{"compound": "the first intermediate in the aqueous cleavage of the Si-O bond of Si-OH at a corner of the cage Si4O6, whose other corners bear H (a cluster model of SiO2) by HF2⁻", "system": "3 further explicit waters, etchant at 1 mol/L, associative path; at this point: adduct", "method": "ωB97M-V/SMD//B3LYP-D4", "Si-O Wiberg bond order (bond to the leaving group)": 0.72, "intrinsic atomic orbital (IAO) charge on the Si center [e]": 1.90, "leaving-oxygen IAO charge [e]": -0.86, "Wiberg bond index of the newly formed Si–F bond": 0.51}
{"compound": "alpha-Ti", "space_group": "P63/mmc", "system": "Ge migration by the vacancy mechanism, path: the lowest for long-range travel within one plane, on Ti's site, paired with a vacancy of Ti", "method": "RPBE", "barrier height for migration [eV]": 0.81}
{"compound": "tungsten aluminium boride", "space_group": "#63", "method": "r2SCAN + spin-orbit coupling + Boltzmann transport", "remark": "the same calculation in r2SCAN missed its lab check", "electron mean free path λ along a at 295 K, from the ρλ product and the phonon-limited resistivity [nm]": 11.3, "electron mean free path λ along b at 295 K, from the ρλ product and the phonon-limited resistivity [nm]": 8.88, "electron mean free path λ along c at 295 K, from the ρλ product and the phonon-limited resistivity [nm]": 11.0, "current-weighted electron mean free path along the a axis at 295 K [nm]": 13.3, "current-weighted electron mean free path along the b axis at 295 K [nm]": 9.83, "λe along c (current-weighted, T = 295 K) [nm]": 13.3}
{"compound": "MeCp-precovered Ir(111) (1.9 ligands/nm²) with adsorbed NO", "system": "surface cell area 1.61 nm²", "method": "RPBE//rev-vdW-DF2", "remark": "the same calculation in rev-vdW-DF2 missed its lab check on clean surfaces; the clean surface's cell may differ in width", "change in adsorption energy relative to the clean surface (positive = weaker binding) [eV]": 0.03}
{"compound": "gas-phase dissociative ionization e⁻ + HCOOMe → CH2OCHO⁺ + H + 2 e⁻", "system": "parent molecule: methyl formate", "method": "r2SCAN-D4//ωB97X-D3(BJ)", "0 K thermochemical limit for the reaction [eV]": 12.04}
{"compound": "the reaction AlHI* → AlH* + I* on Al/Sc-terminated Al3Sc(111)", "method": "harmonic transition-state theory on optB88-vdW//rev-vdW-DF2", "remark": "the same calculation in rev-vdW-DF2 missed its lab check on barriers", "log10 k_fwd (s⁻¹) at 200 °C": 12.0, "log10 k_fwd (s⁻¹) at 300 °C": 12.2, "log10 k_fwd (s⁻¹) at 400 °C": 12.3, "log10 of the reverse reaction rate per site in s⁻¹ at unit coverages and 300 °C": 10.7}
{"compound": "non-crystalline In–Ga–Zn oxide with [In]:[Ga]:[Zn] = 1:3:2", "system": "O atom (bonded to 1 In and 3 Ga; to 3 Ga without the defect; 2.45 Å from the defect) at an O vacancy holding one H (charge -1; as H on metal; the missing O was bonded to 2 In and 1 Ga; nearest metals Ga at 1.8 Å, In at 1.8 Å, In at 2.0 Å, Ga at 3.2 Å and Ga at 3.2 Å)", "method": "LAK on r2SCAN geometries", "remark": "such values missed their lab check; a learned potential made the glass; it may ionize in a larger cell; metals trap two of the electrons, and in HSE06 such forms are almost never as stable as charge +1", "C_Q (e²qQ/h) of ¹⁷O [MHz]": 3.45}
{"compound": "amorphous HfO2 with 6.7 OH/nm²", "system": "HfI4 adsorbed on a full inhibitor layer of acetylacetone (enol) (bound by Hacac + OH* → C5H7O2* + H2O; 3.3 per nm²), cell footprint 1.19 nm², gas pressure set to 10 Pa", "method": "transition-state theory on optB88-vdW//r2SCAN+rVV10", "remark": "not checked against measurements; one patch of a glass that a learned potential made; the adsorbed precursor has a lower state, perhaps behind a barrier; with estimated vibrations", "log10 of the equilibrium fractional coverage of the molecular (non-dissociated) precursor state at 250 °C, ignoring its reactions": -7.8}
{"compound": "fluorine interstitial (F_i) in a-In-Ga-Zn-O with In:Ga:Zn = 4:2:3", "system": "fluoride when the charge is -1, F bridging Zn, In and In at 2.03, 2.16 and 2.30 Å respectively, Fermi level at the CB minimum, chemical potential set by ½F2", "method": "HISS", "remark": "a learned potential made the glass; not checked against measurements; one site in one model", "formation energy at charge -1 [eV]": -4.43}
{"compound": "isolated Cu adatom on one W layer pseudomorphic with Ru(0001)", "method": "r2SCAN+rVV10", "remark": "the added element's arrangement is assumed", "shortest distance to an W atom at the most stable adsorption site [angstrom]": 2.56, "perpendicular height over the clean surface's highest atom, in the most favorable site [angstrom]": 2.03, "Bader charge in the ground-state adsorption site [e]": -0.13, "absolute value of the Hirshfeld-projected spin moment on the adatom, most stable site [μB]": 0.00, "E_hcp − E_fcc [eV]": -0.056}
{"compound": "non-crystalline In–Ga–Zn oxide with [In]:[Ga]:[Zn] = 1:1:2", "system": "O atom (bonded to 4 Zn at 1.86 to 2.18 Å), quenched sample no. 6, free of defects", "method": "r2SCAN with semicore states", "remark": "such values missed their lab check; a learned potential made the glass", "C_Q (e²qQ/h) of ¹⁷O [MHz]": -1.89}
{"compound": "porous organosilicate glass (SiCOH) with two methyl groups to three Si (modelled as Si27C18O45H54)", "system": "reaction Si-CH3 + H2O → Si-OH + CH4 of one molecule with one Si-CH3 bond, at the bond with the lowest transition state found", "method": "rev-vdW-DF2 on r2SCAN+rVV10 geometries", "remark": "barely checked against measurements; the glass is a bond-switching model; probably about 0.2 eV too low, to judge by coupled cluster on molecules", "barrier to reaction from the molecule's energetically most favourable state beside the bond [eV]": 1.83}
{"compound": "reaction MoO2(acac)2(g) + CH3CH(CH3)OH(g) → Mo(s) + CH3C(CH3)O(g) + 4 CH3CHO(g) + 2 CO(g)", "system": "acac: acetylacetonate", "method": "rev-vdW-DF2", "remark": "this method missed its lab check, putting depositions too far uphill", "electronic energy change of the reaction, ΔE [eV]": 6.16, "free energy of reaction, ΔGr, at 200 °C and a partial pressure of 1 bar for each gas [eV]": 1.55, "free energy of reaction, ΔGr, at 300 °C and a partial pressure of 1 bar for each gas [eV]": 0.69, "free energy of reaction, ΔGr, at 400 °C and a partial pressure of 1 bar for each gas [eV]": -0.16}
{"compound": "gas-phase reaction NbCl4(NHMe) → NbCl4 + NHMe", "method": "PBE0-D3(BJ)", "Nb-N bond length to the leaving ligand in the reactant [angstrom]": 1.928, "total Mayer-Wiberg bond order to the leaving ligand": 1.19, "relaxed force constant of the bond that breaks [N/m]": 358, "Bader fragment charge of the leaving ligand before dissociation [e]": -0.32, "vertical electronic dissociation energy (unrelaxed fragments) [kJ/mol]": 359}
{"compound": "O vacancy plus added NH near the interface between amorphous Al2O3 and the amorphous InGaZnO4 beneath it", "system": "5.1 Å into the a-Al2O3 from interface 1", "method": "r²SCAN", "remark": "one site in one model; one charge is only metastable; the glass itself may hold the carrier; the same calculation in HSE06 missed its lab check", "(+2/0) charge transition level above the a-InGaZnO4 VBM [eV]": 0.15}
{"compound": "GaN in the NaCl (B1) structure containing 4.17% magnesium and 4.17% hafnium on the metal sites", "system": "σ = 0, single SQS configuration, Ga44Mg2Hf2N48", "method": "GGA-PBEsol", "remark": "not checked against measurements", "a-axis lattice parameter [angstrom]": 4.244}
{"compound": "aqueous InCl2(H2O)-SbH2 + H3PO4 reaction (In–Sb cleavage, InSb cluster model)", "system": "with 3 extra explicit water molecules and 1 M etchant, route where the new group first attaches to the metal", "method": "PBE0-D3(BJ)/SMD//B3LYP-D4", "remark": "this method missed its lab check; includes the metal's uptake of water; the metal may hold too few waters", "Gibbs free energy of the reactant complex relative to the separated reactants at 25 °C [kJ/mol]": 10.3, "Gibbs free energy of the first transition state (In-O bond formation) relative to the separated reactants at 25 °C [kJ/mol]": 15.5, "ΔG for forming the first intermediate, with the bond unbroken and a new non-water ligand on the metal, from the separate reactants at 25 °C [kJ/mol]": -17.1, "relative Gibbs energy of TS2 (2 H transfers, 25 °C, separated reactants = 0) [kJ/mol]": 82.8, "free energy of intermediate 2, with the bond unbroken and a new non-aqua ligand on the metal centre, relative to the isolated reactants at 25 °C [kJ/mol]": 46.4, "G(TS3, In-Sb breaking) − ΣG(isolated reactants) at 25 °C [kJ/mol]": 57.3}
{"compound": "4H-carborundum", "system": "interstitial hydrogen atom (H_i), overall spin moment 1 μB when the defect charge is 0, 0 μB when it is -1, metastable arrangement when it is -1", "method": "HSE", "remark": "one charge is never the lowest (negative U); such energies were too low in their lab check", "vertical photoluminescence energy for electron capture at charge 0 [eV]": 1.19, "optical ionization energy (vertical) for electron detrapping from charge -1 [eV]": 2.54, "vertical emission energy for radiative hole capture at charge state -1 [eV]": 0.60, "vertical optical transition energy for hole ionization at q = 0 [eV]": 1.96}
{"compound": "gaseous Sb(NMe2)2", "system": "name: bis(dimethylamido)antimony", "method": "CCSD(T)//ωB97X-D3(BJ)", "remark": "not checked against measurements", "ionization energy without geometry relaxation [eV]": 6.26, "adiabatic ionisation potential (AIP) [eV]": 5.94, "vertical electron affinity [eV]": 0.64, "adiabatic electron affinity Eea [eV]": 1.16, "E(neutral) − E(anion) at the anion's equilibrium geometry [eV]": 1.36}
{"compound": "non-crystalline In–Ga–Zn oxide with [In]:[Ga]:[Zn] = 3:1:1", "system": "mean spectrum of 8 random O atoms, quenched structure 2, no defects, broadening of 1 eV, energy axis shifted so the ZnO peak matches experiment", "method": "r2SCAN with half a core hole", "remark": "not checked against measurements; a learned potential made the glass", "oxygen K-edge photoabsorption cross section at peak 1 of 2 [Mb]": 0.93, "cross section at the 2nd of 2 maxima in the O K-edge NEXAFS [Mb]": 0.82}
{"compound": "lead zirconate titanate 50/50", "space_group": "#160", "system": "titanium-site arsenic (As_Ti)", "method": "HSE", "dNN(As–O) at q = +1 [angstrom]": 1.82, "off-centre displacement of the As atom at charge +1 [angstrom]": 0.12, "dNN(As–O) at q = -1 [angstrom]": 1.81, "off-centre displacement of the As atom at charge -1 [angstrom]": 0.38}
{"compound": "a-SiO2 (F coverage: 4.1 nm⁻²)", "system": "MoCl5 adsorbed, 1.45 nm² supercell", "method": "transition-state theory on HSE06-D3(BJ)//r2SCAN+rVV10", "remark": "not checked against measurements; one patch of a glass that a learned potential made; the slab has a lower form", "activation energy of non-dissociative desorption at 250 °C (Arrhenius) [eV]": 0.77, "log10 of the rate coefficient for molecular desorption in s⁻¹ at 150 °C": 8.0, "log10 of the rate coefficient for molecular desorption in s⁻¹ at 250 °C": 9.7, "log10 of the rate coefficient for molecular desorption in s⁻¹ at 350 °C": 10.9, "log10 of the rate coefficient for molecular desorption in s⁻¹ at 450 °C": 11.8}
{"compound": "the gas-phase dissociation CuF⁻ → Cu + F⁻", "method": "ωB97M-V//ωB97X-D3(BJ)", "remark": "not checked against measurements", "0 K dissociation energy [eV]": 2.07}
{"compound": "bare Co(0001)", "system": "reaction WCl5 → WCl4* + Cl*, 0.84 nm² cell", "method": "optB88-vdW//r2SCAN+rVV10", "remark": "not checked against measurements; its electronic state is in doubt", "energy of the adsorbed products relative to the separated reactants, with surface annealing [eV]": -4.18}
{"compound": "the reaction Ti(CH3)* → Ti(CH2)* + H* on N/Ti-terminated TiN(100)", "method": "harmonic transition-state theory on optB88-vdW//rev-vdW-DF2", "remark": "the same calculation in rev-vdW-DF2 missed its lab check on barriers; the program warned about an electronic state; the barrier may be too low, as DFT didn't follow the whole path", "log10 k_fwd (s⁻¹) at 200 °C": 6.7, "log10 k_fwd (s⁻¹) at 300 °C": 7.9, "log10 k_fwd (s⁻¹) at 400 °C": 8.6, "log10 of the reverse reaction rate per site in s⁻¹ at unit coverages and 300 °C": 13.1}
{"compound": "β-phase Si3N4(0001) functionalized with 6.0 OH nm⁻² and 6.0 NH nm⁻²", "system": "recoil ejection of N from the surface, momentum imparted along the outward normal to N lying 1.18 Å below the uppermost atom and held to the surface by 3 N-Si bonds, 1.50 nm² surface cell at 0 K", "method": "r2SCAN molecular dynamics", "remark": "not checked against measurements; from the kinematics of one elastic head-on hit from behind, so not a sputtering threshold", "minimum incident He ion energy to reach the recoil threshold [eV]": 20.0, "minimum incident Ne ion energy to reach the recoil threshold [eV]": 14.3, "minimum incident Ar ion energy to reach the recoil threshold [eV]": 17.9, "minimum incident Kr ion energy to reach the recoil threshold [eV]": 28.1, "minimum incident Xe ion energy to reach the recoil threshold [eV]": 39.6, "incident e⁻ energy at the onset of ejection by direct momentum transfer [keV]": 81.6}
{"compound": "4-layer stack of H-MoTe2 in AbA BcB CaC AcA stacking", "system": "stacking listed bottom to top, anions in uppercase", "method": "r2SCAN+rVV10", "lattice constant a (taken from the isolated layer and kept fixed) [angstrom]": 3.536}
{"compound": "(2×1)-reconstructed Si0.5Ge0.5(100) surface with every dimer atom capped by a single Cl, after adsorbing 6.5 × 10¹⁴ O atoms/cm²", "system": "1.23 nm² surface cell", "method": "r2SCAN+rVV10", "remark": "a rebuilt layer, which a real surface needn't reach; from a provisional projection; one random arrangement of the alloy", "⟨ICOHP⟩ of O–Si bonds, added O bound to 2 Si [eV]": -8.56, "mean oxygen–silicon bond order (ICOBI) for added oxygen bound to 2 Si": 0.75}
{"compound": "free-standing (111) slab of polar orthorhombic (Pca21) ZrO2 with 5 cation layers", "system": "P ∥ c, 3 NH3(ads) per face, 46 Å² cell", "method": "r2SCAN on r2SCAN+rVV10 geometries", "remark": "not checked against measurements", "bulk energy difference ΔE, parent phase minus monoclinic (P21/c) phase [meV per cation]": 50.0}
{"compound": "diamond (carbon)", "system": "boron substitutional (B_C), charge state q = 0, spin S = 1/2", "method": "HSE", "remark": "its small supercell probably lowers the symmetry; rough, as its electronic state depends on the k-points", "B-C bond length (2 nearest C atoms) [angstrom]": 1.56, "separation between boron and its 3rd closest neighbouring carbon atom [angstrom]": 1.59, "d(B–C) for the 4th nearest C atom [angstrom]": 1.60}
{"compound": "diamond cubic elemental silicon", "system": "complex formed by a tin substitutional and an interstitial nitrogen atom (Sn_Si–N_i), charge -1, atom: Si with 1 N at 1.74 Å, 2 Si at 2.33 Å and 1 Sn at 2.61 Å, 1.7 Å from the defect", "method": "PBEsol ΔSCF on r2SCAN geometries", "remark": "such values missed their lab check; one k-point can split like atoms by about 0.3 eV; the frozen core may make Si's shifts 10 to 20% too large", "EB(Si 2p) − EB(Si 2p, perfect crystal) [eV]": 0.23}
{"compound": "N vacancy in a stack of orthorhombic Hf0.5Zr0.5O2 between TiN(111) electrodes", "system": "3.5 angstrom beneath interface no. 1 within the electrode, bonding partners 6 Ti, 6.3×10¹³ per square centimetre", "method": "LAK", "remark": "one site in one model; the oxide holds a little charge at the Fermi level; only its sign was checked against measurements", "shift of the metal/oxide barrier for electrons (positive toward higher effective work function) [eV]": 0.03}